First-principles data

crystal & symmetry & system & method & remark & electron affinity χ from a semilocal functional [eV] & ionization potential (semilocal DFT) [eV] \\
\hline
LaO11Ta3Zr (001) surface & C2 & - & r²SCAN+rVV10 & from the mean of two faces 0.9 eV apart & 4.01 & 7.88 \\
Ca3Al2O6 & I4/mmm & (001) surface & r²SCAN+rVV10 & - & 1.25 & 4.45 \\
O7Sr2Ta2 (010) surface & Cmcm & - & r²SCAN+rVV10 & - & 3.39 & 6.83 \\
Bi2Cl3Cs3I6 (0001) surface & P-3m1 & - & r²SCAN+rVV10 & the crystal distorts in a learned potential & 3.85 & 6.11 \\
ordered ZnTe0.75Se0.25 (110) surface & P-43m & - & r²SCAN+rVV10 & - & 3.80 & 5.44 \\
MgTe3Zn2 (010) surface & Cc & - & r²SCAN+rVV10 & - & 3.46 & 5.64 \\
O6Si2Zr (110) surface & C2/c & - & r²SCAN+rVV10 & about 1.4 eV more on a face of like energy & 1.85 & 7.43 \\
BaGeO3 & P212121 & (001) surface & r²SCAN+rVV10 & - & 1.48 & 5.83 \\
Be4CdTe5 (1110) surface & I-4m2 & - & r²SCAN+rVV10 & - & 3.12 & 5.21 \\
GeRu (100) surface & P2_13 & - & r²SCAN+rVV10 & about 0.4 eV more on a face of like energy & 4.52 & 4.71 \\
SSiTe (100) surface & P2_1/c & - & r²SCAN+rVV10 & - & 3.60 & 5.75 \\
FHHgO (010) surface & P2_12_12_1 & - & r²SCAN+rVV10 & - & 5.36 & 6.93 \\
monoclinic AsFeO4 (011) surface & - & - & r²SCAN+rVV10 & about 0.6 eV less on a face of like energy & 6.24 & 8.41 \\
alpha-Al4C4Si (10-10) surface & - & - & r²SCAN+rVV10 & a learned potential puts a cut that couldn't be used 0.64 J/m² lower & 3.17 & 4.60 \\
Cd5SeS4 & R3m & (01-120) surface & r²SCAN+rVV10 & - & 4.82 & 5.98 \\
Al2MgN4Si (110) surface & I-42m & - & r²SCAN & from the mean of two faces 0.8 eV apart & 2.30 & 6.10 \\
O4VY (100) surface & I4_1/amd & - & r²SCAN+rVV10 & - & 4.62 & 7.95 \\
Ga2O6Sr3 (001) surface & I4/mmm & - & r²SCAN+rVV10 & - & 2.39 & 4.28 \\
AlBS4Zn (110) surface & I-4 & - & r²SCAN+rVV10 & - & 3.61 & 6.99 \\
O2ScTl (001) surface & Pmmn & - & r²SCAN+rVV10 & - & 3.83 & 4.63 \\
Mg3CdS4 & P-43m & (110) surface & r²SCAN & - & 3.43 & 6.72 \\
perovskite CrInO3 (121) surface & - & - & r²SCAN+U+rVV10 & - & 4.31 & 6.30 \\
ordered Hf0.875Ti0.125O2 (111) surface & P-1 & - & r²SCAN & - & 3.83 & 7.22 \\
chalcopyrite P2SiZn (110) surface & - & - & r²SCAN+rVV10 & - & 4.14 & 5.63 \\
RbSe2Tb (10-14) surface & R-3m & - & r²SCAN+rVV10 & 4f levels left out & 2.60 & 4.81 \\
AsGe3LiTe5 (21-310) surface & R3m & - & r²SCAN+rVV10 & - & 4.03 & 4.67 \\
GaAl3N4 & Pm & (001) surface & r²SCAN+rVV10 & - & 1.98 & 6.29 \\
ZnGa2SiAs4 & I-42m & (110) surface & r²SCAN+rVV10 & - & 3.92 & 5.22 \\
IrSSn3 (111) surface & C2/c & - & r²SCAN+rVV10 & - & 4.16 & 4.40 \\
Mg3ZnO4 & Pm-3m & (100) surface & r²SCAN & from the mean of two faces 0.3 eV apart & 1.50 & 4.55 \\
In6WO12 & R-3 & (0001) surface & r²SCAN+rVV10 & - & 4.62 & 7.37 \\
As2O2Sr2Zn3 (105) surface & I4/mmm & - & r²SCAN+rVV10 & - & 2.91 & 3.95 \\